Calculated properties

Formula  Symmetry  Case  Method  Remark  Result
HfZr3Sb2P2  P3m1  neutral Hf vacancy, 32-atom cell, from the pure elements  rev-vdW-DF2  doubtful: it includes the strain energy of another functional's geometry  E_form 3.31 eV
anorpiment (As2S3)  -  Cd_As defect (site 1 of 4), 1 of 16 replaced  SevenNet-l3i5+D3(BJ) (machine-learned potential)  -  ΔE_sub 0.12 eV
Ga4Se3S  P-6m2  -  LDA  -  computed largest energy gap near the Fermi level 0.733 eV; computed E_gap (HOMO-LUMO) 0.733 eV
Ru5Rh2Al7  P2/m  Si substituting for Al (site 3 of 4), 1 in 14  r2SCAN  -  ΔE_sub -0.21 eV
Pb2SSe (100) surface  P4/nmm, No. 129  13.0-Å-thick slab  r2SCAN  -  CBM depth below vacuum 3.40 eV
BaCaPt2Ga2 (11-20) surface  P-3m1, No. 164  4.4-Å-thick slab  r2SCAN  -  work function 3.07 eV
Mg2C  Fm-3m  Se substituting for C, 1 in 16  r²SCAN+rVV10  -  ΔE_sub -0.05 eV
Zn8S5Se3  Pmm2, No. 25  Li_Zn defect (site 4 of 5), 1 of 16 replaced  r²SCAN+SOC  doubtful: it includes the strain energy of another functional's geometry  ΔE_sub 0.47 eV
ScCuSnSe2Te  Cmcm  (010) surface, 13.4 Å film  r2SCAN  -  computed lowest direct band-gap energy E_dir 0.276 eV
Cr3CoTe8  C2/m, No. 12  -  rVV10  -  computed band gap Eg 0.00 eV
Co21Ga2B6  Fm-3m, No. 225  -  HSE06  doubtful: it includes the strain energy of another functional's geometry  ΔHf -0.07 eV atom⁻¹
CaO2  C2/c, No. 15  -  HSE06  -  computed largest energy gap near the Fermi level 5.303 eV; computed E_gap (HOMO-LUMO) 5.303 eV
TaIr5Al4  P4/mmm, No. 123  Al_Ir^0 defect (8-fold site), 40-atom supercell, elemental reference states  HSE06  doubtful: it includes the strain energy of another functional's geometry  E_form 2.95 eV
La2BiO2  I4/mmm, No. 139  Ca_La defect, 1 of 10 replaced  PET-MAD-S 1.6 (machine-learned potential)  -  ΔE_sub 1.16 eV
L12 MnPd3 (111) surface  -  4.4-Å-thick slab  PBEsol+SOC  -  computed band gap Eg 0.00 eV
PdNiCu  I4mm  (110) surface, 7.5 Å film  r2SCAN  -  computed band gap Eg 0.00 eV
orthorhombic perovskite ZnGeO3  -  Si_Ge defect, 1 of 8 replaced  HSE06  doubtful: it includes the strain energy of another functional's geometry  ΔE_sub -2.80 eV
ScTi3Co4Ni4  Cm  -  r2SCAN  doubtful  mean nearest-neighbour (NN) distance of cobalt for a coordination number of 6 2.366 Å; mean nearest-neighbour (NN) distance of nickel for a coordination number of 6 2.388 Å
Ti4NbNi3Ge4  Pm, No. 6  Au_Ni defect (3-fold site), 1 of 6 replaced  WC  doubtful: it includes the strain energy of another functional's geometry  ΔE_sub 0.61 eV
TiMo (010) surface  Pmmn, No. 59  4.4-Å-thick slab  PBEsol  -  mean density of states in a window of roughly ±0.2 eV centred on EF 1.423 states/eV per atom
SnSi3  Pm, No. 6  -  TASK  -  mean density of states in a window of roughly ±0.4 eV centred on EF 0.071 states/eV per atom
ScAl5N6  P3m1  Si substituting for Al (site 1 of 5), 1 in 20  r2SCAN  -  ΔE_sub 1.96 eV
Nb2W2O11  R-3m  -  PET-OMat-S+D3(BJ) (machine-learned potential)  -  min. optical phonon freq. at Γ (imag. as negative) -39.96 1/cm
CrFeSb4  P2/m, No. 10  -  PBEsol  -  computed band gap Eg 0.00 eV